Calculated properties

amorphous In<sub>2</sub>O<sub>3</sub>, O atom (bonded to 4 In; 3.81 Å from the defect) at interstitial H (charge -1; as H on metal; nearest metals In at 1.8 Å, In at 2.0 Å, In at 2.2 Å, In at 3.0 Å and In at 3.4 Å)
functional: r2SCAN meta-GGA
remark: not checked against measurements; a learned potential made the glass; usually not the lowest form at this charge; includes a lasting rearrangement of the glass; without the cell's charged background, about 0.2 eV higher per unit of positive charge; with the core hole its sign may differ
initial-state chemical shift of the O 1s binding energy from its mean in the defect-free film: 0.29 eV
initial-state O 1s core-level shift (CLS) from the same atom's binding energy in the pristine structure: -0.23 eV

water attack on a Si(OH)<sub>3</sub>-CH(SiH<sub>3</sub>)<sub>2</sub> cluster representing SiC or SiCO with Si–C bond rupture in aqueous medium, 3 further explicit waters, in pure water, associative path
functional: r²SCAN-D4/SMD//B3LYP-D4
remark: this method missed its lab check
Gibbs free energy barrier at 25 °C (largest rise from the reactants or any preceding minimum): 138.5 kJ/mol
decadic logarithm of the Eyring–Polanyi rate per bond in s⁻¹ at 25 °C in neat water: -11.5

gas-phase electron–SnH<sub>2</sub>F<sub>2</sub> collision process yielding the SnHF<sub>2</sub>⁺ fragment ion, a neutral H atom and 2 free electrons
functional: B2GP-PLYP-D3(BJ)//ωB97X-D3(BJ)
remark: not checked against measurements
minimum energy thermochemically required for the reaction at 0 K: 11.96 eV

4H-silicon carbide [P6<sub>3</sub>mc], complex of an interstitial O atom and an interstitial N atom (O<sub>i</sub>–N<sub>i</sub>), 4H polytype, charge -1, on the C site with 4 Si at 1.88 to 1.90 Å, atom: C with 1 N at 1.42 Å, 1 O at 1.44 Å and 2 Si at 1.83 Å, 1.4 Å from the defect
functional: r²SCAN ΔSCF
remark: such values missed their lab check
carbon 1s core-electron binding energy minus its value at the same site in the defect-free lattice: 1.74 eV
ΔE<sub>B</sub>(C 1s) relative to the perfect-crystal C site average: 1.72 eV
initial-state term of ΔE<sub>B</sub>(C 1s) (defective minus perfect crystal, same site): 1.32 eV
screening contribution to the C 1s binding-energy shift with respect to the corresponding site in the pristine crystal: 0.42 eV

HfCuSi2 [P4/nmm], r2SCAN structure
functional: PBEsol + Boltzmann transport with a constant mean free path
remark: the same calculation in r2SCAN missed its lab check
apparent carrier density 1/(e·abs(⟨R<sub>H</sub>⟩)) at 295 K: 1.38 ×10²² cm⁻³
295 K Hall mobility per nm of MFP: 3.04 cm² V⁻¹ s⁻¹

reaction between adsorbed CpTiCl3 and adsorbed AlH<sub>3</sub> to form adsorbed CpTiCl2 and AlH<sub>3</sub>Cl on γ-TiAl(110) with Al termination
functional: harmonic transition-state theory on optB88-vdW//rev-vdW-DF2
remark: the same calculation in rev-vdW-DF2 missed its lab check on barriers; the path may rise further; only an estimate, as no saddle converged; further bonds break past the saddle
log10 of the forward reaction rate per site in s⁻¹ at unit coverages and 200 °C: 8.8
log10 of the forward reaction rate per site in s⁻¹ at unit coverages and 300 °C: 9.4
log10 of the forward reaction rate per site in s⁻¹ at unit coverages and 400 °C: 9.8

amorphous indium gallium zinc oxide with an atomic ratio of In:Ga:Zn = 4:2:3, In atom (bonded to 6 O at 2.11 to 2.42 Å), defect-free, quenched sample 4
functional: r²SCAN with semicore states
remark: such values missed their lab check, which had only other elements; a learned potential made the glass
¹¹⁵In NMR quadrupolar coupling parameter C_Q: 284 MHz

polar orthorhombic (Pca21) Hf0.5Zr0.5O2 with Ce on 18.8% of the cation sites, stress-free, one quasi-random Hf13Zr13Ce6O64 cell
functional: r²SCAN+rVV10
crystallographic density: 7.963 g/cm^3
effective polar phonon frequency: 279 cm-1

the gas-phase dissociation SiMe3(OCH2CF3) → SiMe2(OCH2CF3) + CH3
functional: r²SCAN-D4//ωB97X-D3(BJ)
remark: not checked against measurements
D_0: 3.67 eV

SiMe3(NMe2) adsorbed on Si(111), with one Cl on each top Si atom, coverage 0.87 per nm², intact
functional: r²SCAN+rVV10
remark: not checked against measurements
ΔE<sub>ads</sub> (negative means binding): -0.45 eV

alpha-gallium nitride, complex of an interstitial H atom and B incorporated on the Ga sublattice (H<sub>i</sub>–B<sub>Ga</sub>), charge +1, Cs symmetry, local vibrational mode: the highest of 13, mainly a stretch of N-H
functional: RPBE at r²SCAN's lattice
harmonic wavenumber: 3452 cm-1

gaseous SnF4(NH3), name: amminetetrafluorotin
functional: ωB97X-D3(BJ)
energy of zero-point vibrations: 1.291 eV

Ge(110):H, reaction H(g) + H* → H2(g) (abstraction by a radical) at a surface Ge atom, 1.36 nm² cell
functional: r²SCAN+rVV10
ZPE correction to the reaction energy, separated reactants → separated products: 0.07 eV

melt-quenched amorphous InGaZnO<sub>4</sub> (quench rate 3 K/ps), Ga atom (bonded to 4 O; 2.72 Å from the defect) at interstitial H (charge -1; as H on metal; nearest metals In at 1.8 Å, Ga at 2.7 Å, Zn at 2.9 Å, Ga at 2.9 Å and In at 2.9 Å)
functional: HSE06 on r²SCAN geometries
remark: such values missed their lab check; a learned potential made the glass; usually not the lowest form at this charge; includes a lasting rearrangement of the glass
⁷¹Ga quadrupole coupling C_Q (eQV_zz/h): 32.0 MHz

amorphous indium gallium zinc oxide with an atomic ratio of In:Ga:Zn = 2:1:2, H atom (neighbours In at 1.91 Å (which has 4 O), In at 1.93 Å (5 O); nearest O at 2.64 and 2.80 Å) at an O vacancy holding one H (charge 0; as H on metal; the missing O was bonded to 3 In and 1 Ga; nearest metals Ga at 1.8 Å, In at 2.4 Å, In at 2.5 Å, In at 2.6 Å and Ga at 3.4 Å)
functional: HSE06 on r²SCAN geometries
remark: a learned potential made the glass; it may ionize in a larger cell; this form is never the stable one in HSE06
s-orbital spin population in the atom's PAW sphere: 0.021 electrons

adsorbate-free Cu(111), C atom (bonded to 3 H and N) of intact adsorbed MeNHNH2, coverage 1.14 per nm²
functional: r²SCAN+rVV10
d<sub>min</sub>(C–H): 1.09 Å
largest bonded C–H distance: 1.10 Å
C-N bond distance: 1.46 Å
vertical position with respect to the top non-H surface atom prior to adsorption: 3.2 Å

acid–base equilibrium C<sub>2</sub>H<sub>7</sub>O<sub>7</sub>P<sub>2</sub>⁻ ⇌ H⁺ + C<sub>2</sub>H<sub>6</sub>O<sub>7</sub>P<sub>2</sub>²⁻ in aqueous medium, ligand, in any protonation state: 1-hydroxyethane-1,1-diphosphonate
functional: PBE0-D3(BJ)/SMD//B3LYP-D4 with no outer waters and a literature proton hydration energy
remark: the same calculation in ωB97M-V/SMD missed its lab check; the method's mean absolute error on like measurements is 3.8 log units
−log K<sub>a</sub> at 25 °C: 8.4

gaseous Zr(NMe2)(OH)2, name: (dimethylamido)dihydroxozirconium
functional: ωB97M-V without VV10//ωB97X-D3(BJ)
electric dipole moment: 0.68 D

H at an interstitial site in amorphous In-Ga-Zn oxide (In:Ga:Zn = 1:3:2 at. ratio), charge +1, as a hydroxyl whose O is bonded to Zn at 1.97 Å, In at 2.11 Å, with the next O 1.89 Å from H
functional: r2SCAN meta-GGA
remark: a learned potential made the glass; this method's wavenumbers just missed their lab check
harmonic wavenumber of the O–H stretching mode: 3352 cm-1
O–H bond length: 0.984 Å
H Bader charge: 0.62 e

SiO<sub>2</sub> (amorphous, 4.1 surface OH per nm²), O atom (in a molecule with no bond to the surface; bonded to C and Hf; accepting an H bond from O) of intact adsorbed Hf(MeCp)2Me(OMe), coverage 0.69 per nm²
functional: HSE06 ΔSCF on r²SCAN+rVV10 geometries
remark: its lab check passed, but had no case like this; one small patch, and a learned potential made the glass; the surface is metastable, as it has a lower form
O 1s BE (vs. E<sub>vac</sub> of the adsorbate-free surface, one-point calibration to experiment): 537.01 eV
ΔBE(O 1s) vs. the substrate peak: -1.16 eV

gaseous IrH(CO)2, name: dicarbonylhydridoiridium
functional: ωB97M-V//ωB97X-D3(BJ)
remark: not checked against measurements
VIE: 8.36 eV
adiabatic ionisation energy: 7.91 eV
vertical electron affinity: 1.21 eV
adiabatic electron affinity (EA_a): 1.59 eV
E(neutral) − E(anion) at the anion's equilibrium geometry: 2.07 eV

unsupported c-HfO<sub>2</sub>(111) film (P-43m, 5 cation layers), at +3% biaxial strain, bare, held to its symmetry
functional: r²SCAN+rVV10
remark: not checked against measurements
in-plane normal stress of the equally strained bulk along the 7.38 Å lattice vector (positive in tension): 8.18 GPa
yy component of the bulk stress tensor at equal strain (x along the 7.38 Å cell vector, z along the film normal, positive for tension): 8.18 GPa
abs(σ<sub>xy</sub>) of the bulk at equal strain (x ∥ 7.38 Å cell edge, xy = film plane): 0.00 GPa

TiAlN<sub>2</sub> [I4<sub>1</sub>/amd], diffusion of N-site Cu via N vacancies, an ordered alloy
functional: RPBE on r²SCAN geometries
remark: the same calculation in r2SCAN missed its lab check; diffusion in real samples may be far faster
diffusion activation energy at the equilibrium vacancy concentration, N<sub>2</sub> reference: 5.50 eV

monoclinic (P21/c) Hf<sub>0.5</sub>Zr<sub>0.5</sub>O<sub>2</sub> where Y and Ce occupy 6.25% and 3.12% of the cation sites and compensating vacancies occupy 1.56% of the O sites, stress-free, one quasi-random Zr15Hf14Y2CeO63 cell
functional: DFT (PBEsol)
minimum pseudocubic lattice parameter: 5.160 Å
median of the three pseudocubic lattice parameters: 5.208 Å
largest pseudocubic lattice parameter: 5.319 Å

Hf<sub>2</sub>P [Pnnm]
functional: rev-vdW-DF2
remark: not checked against measurements
harmonic formation enthalpy at 298 K relative to solid Hf and black P: -1.021 eV/atom

bare anatase TiO2(101), surface O atom (bonded to 3 Ti, and to Hf of the adsorbate; 0.5 Å below the adsorbate-free surface's top heavy atom) beside the adsorbed product of the step HfCl4 → HfCl3* + Cl*, coverage 0.86 per nm²
functional: r²SCAN ΔSCF on r²SCAN+rVV10 geometries
remark: its lab check passed, but had no case like this; the product may have lower forms
O 1s BE (vs. E<sub>vac</sub> of the adsorbate-free surface, one-point calibration to experiment): 536.04 eV
ΔBE(O 1s) vs. the substrate peak: 0.46 eV
initial-state contribution to the substrate-referenced oxygen 1s binding-energy shift: 0.24 eV
ΔBE_final(O 1s) vs. substrate peak: 0.22 eV

clean TiN(100) slab, C atom (bonded to 2 H and 2 C; one of 2 alike) of intact adsorbed 3-hexyne, coverage 0.86 per nm²
functional: r²SCAN ΔSCF on r²SCAN+rVV10 geometries
remark: its lab check passed, but had no case like this; a bond of the surface opens; the hole is probably overscreened in this small cell
C 1s core-level binding energy relative to E<sub>F</sub> (calibrated against one experimental peak): 285.68 eV

a free-standing (001) film of 2 cation layers cut from polar orthorhombic (Pca21) Hf0.5Zr0.5O2, polar axis c, Hf and Zr in alternate planes, bare, faces named by its polarization as cut
functional: one-shot HSE06 on r²SCAN+rVV10 orbitals and geometries
remark: not checked against measurements; the film left that phase as it relaxed, and what it became depends on the search
surface excess energy per unit area relative to the parent crystal, averaged over both sides: 1.209 J/m²
energy with respect to the bulk monoclinic (P21/c) phase: 1064.6 meV per cation

aqueous cleavage of the Ge-N bond of Ge(OH)3-NHGeH3 (a cluster model of germanium oxynitride) by acid hydrolysis with H3O⁺, 3 further explicit waters, etchant at 1 mol/L, associative path
functional: LC-ωPBE-D3(BJ)/SMD//B3LYP-D4
remark: this method missed its lab check; in ωB97M-V/SMD it lies below a neighboring minimum, so is no barrier from that side
G(TS2) − G(separated reactants) for H transfer at 25 °C: 2.2 kJ/mol

WSi<sub>2</sub> (C11b) (211) twin boundary with P on Si sites, substituting on the most compressed Si site, one solute atom per 0.85 nm²
functional: r2SCAN meta-GGA
remark: not checked against measurements
impurity segregation energy with respect to a substitutional lattice site in bulk WSi<sub>2</sub> (negative if bound): -0.50 eV

V_O near the a-ZrO<sub>2</sub>/a-SiO<sub>2</sub> interface, 5.6 Å into the amorphous ZrO2 from interface 1, total charge +1, reaction: H in the O vacancy → the vacancy + H on a nearby anion
functional: r2SCAN meta-GGA
remark: one path at one site in one model; the products have a lower arrangement; only H's modes are counted; not checked against measurements
ΔZPE of the forward barrier for H: -0.055 eV
zero-point energy contribution to the forward reaction barrier for deuterium: -0.039 eV
zero-point vibrational energy correction to the reverse activation barrier, ordinary hydrogen (¹H): -0.143 eV
ΔZPE‡_rev (D): -0.101 eV
ΔE<sub>ZPE</sub> (reaction, H): 0.089 eV
zero-point vibrational energy (ZPVE) correction to the energy of reaction, deuterium case: 0.063 eV

Mo(110) bearing 3.6 terrace F per nm², etch step *MoOF + *F → MoOF2(g) (the Mo is an adatom, and takes F from the terrace), 1.12 nm² cell
functional: rev-vdW-DF2//r²SCAN+rVV10
remark: not checked against measurements
ΔE to the adsorbed final state, prior to desorption: 0.69 eV
reaction energy with the product kept adsorbed in its lowest-energy geometry found: 0.55 eV